First-principles data

r²SCAN on r²SCAN+rVV10 geometries gives the reaction Si-O + NH3 → Si-NH2 + H-O of one molecule with one Si-O bond in glassy HfSiO4 (at one 1.62 Å bond picked as typical, with the attacked Si bonded to 4 O, and the leaving O to 2 Si at an angle of 133° to the bond) (remark: not checked against measurements; a learned potential made the glass; other bonds change too; the search is unsure in glasses with a metal) an energy of the molecule beside the bond before it reacts (relative to the free gas and the empty glass) of -0.47 eV.
r²SCAN on r²SCAN+rVV10 geometries predicts that the reaction Si-H + H2 → Si-H + H2 of one molecule with one Si-H bond in Si-rich hydrogenated amorphous silicon nitride (a-SiN:H, 13 at.% H, Si52N56H16 supercell) (at one 1.48 Å bond picked for a low product, with the attacked Si bonded to 2 H and 2 N, and the leaving H to 1 Si) (remark: not checked against measurements; the glass is a bond-switching model) has an energy of the molecule beside the bond before it reacts (relative to the free gas and the empty glass) of 0.09 eV.
r²SCAN+rVV10 gives the reaction Ge-O + NH3 → Ge-NH2 + H-O of one molecule with one Ge-O bond in glassy GeO2 (at one 1.76 Å bond picked for a low product, with the attacked Ge bonded to 4 O, and the leaving O to 2 Ge at an angle of 142° to the bond) (remark: not checked against measurements; a learned potential made the glass) an energy of the molecule beside the bond before it reacts (relative to the free gas and the empty glass) of -0.69 eV.
rev-vdW-DF2 on r²SCAN+rVV10 geometries gives the reaction Si-H + HCl → Si-Cl + H2 of one molecule with one Si-H bond in hydrogenated amorphous Si network (H12Si108) in which 10% of the atoms are H (at one 1.49 Å bond picked for a low transition state, with the attacked Si bonded to H at 1.49, Si at 2.40, Si at 2.44 and Si at 2.47 Å, and the leaving H to 1 Si) (remark: not checked against measurements; a learned potential made the glass; some cells of the glass have a lower form) an energy of the molecule beside the bond before it reacts (relative to the free gas and the empty glass) of -0.46 eV.
rev-vdW-DF2 on r²SCAN+rVV10 geometries gives the reaction As-Se + NH3 → As-NH2 + H-Se of one molecule with one As-Se bond in glassy As2Se3 (at one 2.46 Å bond picked for a low transition state, with the attacked As bonded to 3 Se, and the leaving Se to 2 As at an angle of 91° to the bond) (remark: not checked against measurements; a learned potential made the glass) an energy of the molecule beside the bond before it reacts (relative to the free gas and the empty glass) of -0.28 eV.
PBE0-D3(BJ) on r²SCAN+rVV10 geometries gives the reaction Si-C + CH3OH → Si-OCH3 + H-C of one molecule with one Si-C bond in hydrogenated amorphous silicon carbide (a-SiC:H, 42 at.% H, Si40C44H60 cell) (at one 1.89 Å bond picked as typical, with the attacked Si bonded to 4 C, and the leaving C to 2 H and 2 Si at angles of 105°, 107° and 115° to the bond) (remark: not checked against measurements; the glass is a bond-switching model) an energy of the molecule beside the bond before it reacts (relative to the free gas and the empty glass) of 0.09 eV.
r²SCAN on r²SCAN+rVV10 geometries predicts that the reaction Ge-S + NH3 → Ge-NH2 + H-S of one molecule with one Ge-S bond in glassy GeS2 (at one 2.22 Å bond picked as typical, with the attacked Ge bonded to 4 S, and the leaving S to 2 Ge at an angle of 100° to the bond) (remark: not checked against measurements; a learned potential made the glass; other bonds change too) has an energy of the molecule beside the bond before it reacts (relative to the free gas and the empty glass) of 0.12 eV.
rev-vdW-DF2 on r²SCAN+rVV10 geometries gives the reaction Si-C + H2S → Si-SH + H-C of one molecule with one Si-C bond in amorphous silicon oxycarbide with 9% C and no H (modelled as Si42C10O64) (at one 1.94 Å bond picked for a low transition state, with the attacked Si bonded to 3 O and 1 C, and the leaving C to 4 Si at angles of 106°, 110° and 114° to the bond) (remark: not checked against measurements; the glass is a bond-switching model) an energy of the molecule beside the bond before it reacts (relative to the free gas and the empty glass) of -0.49 eV.
r²SCAN+rVV10 predicts that the reaction Si-O + HCl → Si-Cl + H-O of one molecule with one Si-O bond in a-SiO_x with x = 1.75 (simulation cell: Si40O70) (at one 1.65 Å bond picked for a low transition state, with the attacked Si bonded to 3 O and 1 Si, and the leaving O to 2 Si at an angle of 135° to the bond) (remark: not checked against measurements; the glass is a bond-switching model) has an energy of the molecule beside the bond before it reacts (relative to the free gas and the empty glass) of -0.33 eV.
r²SCAN+rVV10 gives the reaction Ca-O + H2 → Ca-H + H-O of one molecule with one Ca-O bond in glassy CaMgSi2O6 (at one 2.24 Å bond picked for a low transition state, with the attacked Ca bonded to 5 O, and the leaving O to 1 Si, 1 Mg and 1 Ca at angles of 99° and 107° to the bond) (remark: not checked against measurements; a learned potential made the glass; other bonds change too; the search is unsure in glasses with a metal) an energy of the molecule beside the bond before it reacts (relative to the free gas and the empty glass) of 0.00 eV.
rev-vdW-DF2 on r²SCAN+rVV10 geometries predicts that the reaction Si-N + HCl → Si-Cl + H-N of one molecule with one Si-N bond in amorphous Si2N2O (at one 1.87 Å bond picked for a low product, with the attacked Si bonded to 1 O and 3 N, and the leaving N to 3 Si at angles of 89° and 153° to the bond) (remark: not checked against measurements; a learned potential made the glass) has an energy of the molecule beside the bond before it reacts (relative to the free gas and the empty glass) of 0.22 eV.
r²SCAN on r²SCAN+rVV10 geometries predicts that the reaction B-N + CH3OH → B-OCH3 + H-N of one molecule with one B-N bond in amorphous SiBCN network in which 8% of the atoms are hydrogen (simulation cell Si28B24N54C8H10) (at one 1.45 Å bond picked for a low transition state, with the attacked B bonded to 3 N, and the leaving N to 1 H and 2 B at angles of 104° and 118° to the bond) (remark: not checked against measurements; the glass is a bond-switching model; this glass's gap and easiest reactions may be those of defects) has an energy of the molecule beside the bond before it reacts (relative to the free gas and the empty glass) of -0.30 eV.
PBE0-D3(BJ) on r²SCAN+rVV10 geometries gives the reaction Sr-O + NH3 → Sr-NH2 + H-O of one molecule with one Sr-O bond in amorphous SrTiO3 (at one 2.41 Å bond picked for a low transition state, with the attacked Sr bonded to 7 O, and the leaving O to 2 Ti and 1 Sr at angles of 106° and 159° to the bond) (remark: not checked against measurements; a learned potential made the glass; other bonds change too; the search is unsure in glasses with a metal) an energy of the molecule beside the bond before it reacts (relative to the free gas and the empty glass) of -0.36 eV.
PBE0-D3(BJ) on r²SCAN+rVV10 geometries gives the reaction La-O + CH3OH → La-OCH3 + H-O of one molecule with one La-O bond in glassy La2Si2O7 (at one 2.36 Å bond picked for a low transition state, with the attacked La bonded to 6 O, and the leaving O to 1 Si and 2 La at angles of 101° and 165° to the bond) (remark: not checked against measurements; a learned potential made the glass; other bonds change too; the search is unsure in glasses with a metal) an energy of the molecule beside the bond before it reacts (relative to the free gas and the empty glass) of -1.01 eV.
PBE0-D3(BJ) on r²SCAN+rVV10 geometries predicts that the reaction Ge-Ge + HF → Ge-F + H-Ge of one molecule with one Ge-Ge bond in glassy GeSe (at one 2.5 Å bond picked as typical, with the attacked Ge bonded to 2 Se and 2 Ge, and the leaving Ge to 2 Se and 2 Ge at angles of 92°, 99° and 144° to the bond) (remark: not checked against measurements; a learned potential made the glass) has an energy of the molecule beside the bond before it reacts (relative to the free gas and the empty glass) of -0.43 eV.
rev-vdW-DF2 on r²SCAN+rVV10 geometries gives the reaction Al-O + NH3 → Al-NH2 + H-O of one molecule with one Al-O bond in glassy Al2SiO5 (at one 1.8 Å bond picked as typical, with the attacked Al bonded to 4 O, and the leaving O to 1 Si and 2 Al at angles of 92° and 138° to the bond) (remark: not checked against measurements; a learned potential made the glass; other bonds change too; the search is unsure in glasses with a metal) an energy of the molecule beside the bond before it reacts (relative to the free gas and the empty glass) of -0.04 eV.